First-principles data

Task: estimate the HSE06 hybrid DFT result for Cu2BiYTe4 (space group P2/m).
Answer: theoretical minimum direct energy gap 1.831 eV and median photon energy of the optical transitions 3.643 eV

Q: What does GGA-PBEsol give for AlGa6Sb3As4 (space group Imm2) (remark: doubtful: the gap is so narrow that the bands may be crossed or inverted)?
A: The theoretical minimum direct energy gap is 0.056 eV.